Ti2AlC (space group P63/mmc), Ag migration by the vacancy mechanism, on Al's site, paired with a vacancy of Al
functional: optB86b-vdW on r2SCAN geometries
remark: not checked against measurements; activation energies built on it missed their lab check
migration barrier (within the (001) plane): 0.83 eV
top of the highest hop in which the guest moves (above the lowest guest-vacancy pair): 0.32 eV

SiMe3(NMe2) adsorbed on amorphous InGaZnO4 with 6.9 OH per nm², non-dissociative adsorption, θ = 0.86 nm⁻²
functional: ωB97M-V//r2SCAN+rVV10
remark: not checked against measurements; one small patch, and a learned potential made the glass; the surface is metastable, as it has a lower form
adsorption energy (negative if bound): -1.00 eV

amorphous In-Ga oxide (In:Ga = 3:1), Ga atom (bonded to 5 O at 1.92 to 2.10 Å), defect-free, quenched sample 4
functional: r2SCAN
remark: such values missed their lab check; a learned potential made the glass
quadrupole coupling C_Q of ⁷¹Ga: 11.9 MHz
field-gradient asymmetry η: 0.43

CdI2-type palladium ditelluride, after r2SCAN structural relaxation
functional: r2SCAN + Boltzmann transport with a constant mean free path
remark: this method missed its lab check; without dispersion, so weakly bound layers or chains may lie too far apart
apparent carrier density from the size of the mean Hall coefficient at 295 K: 1.38 ×10²² cm⁻³
Hall mobility at 295 K per nm of mean free path: 3.22 cm²/(V s)

an O vacancy near the interface of Al2O3 on GaN(0001), 3.1 Å into the amorphous Al2O3 from interface 1, the Ga face, (0001), of GaN against Al2O3, at a site bonded to 3 Al
functional: HSE06
remark: one site in one model
net spin moment (charge state +1): 1 μB
shortest distance across the vacancy, Al-Al (charge state +1): 3.31 Å
largest Hirshfeld spin of one atom, on Al (charge state +1): 0.38 μB

Si–N bond rupture upon H3PO4 attack on the silicon nitride model compound Si(NH2)F2-NH2 in aqueous media, associative alternative to the lowest reaction path identified, at 1 M etchant with 3 more explicit waters
functional: ωB97M-V/SMD//B3LYP-D4
remark: this method missed its lab check; ωB97M-V's Si-N barriers are far below those from measured etch rates
Gibbs energy barrier at 25 °C (largest rise from the reactants or any minimum reached first): 54.6 kJ/mol

Ti at the bcc Mo Σ17 (530)[001] symmetric tilt grain boundary, solute concentration at the boundary of 1 atom/0.87 nm²
functional: RPBE
remark: only its sign in r2SCAN was checked against measurements
Rice-Wang change in the work of separation per solute atom (negative if embrittling) (solute at its most stable site on either fracture surface): -0.33 eV

aqueous [Co(H3SiO4)2(H2O)4], octahedral, quartet, ligand bound by 2 O, protonated at O ×6; ligand, in any protonation state: silicate
functional: ωB97M-V/SMD//B3LYP-D4 with no outer waters
intrinsic atomic orbital charge on Co: 1.42 e
mean intrinsic atomic orbital charge per H3SiO4 ligand: -0.81 e
mean intrinsic atomic orbital charge per water ligand: 0.05 e
intrinsic atomic orbital charge on the most positive H: 0.429 e
spin population on Co: 2.79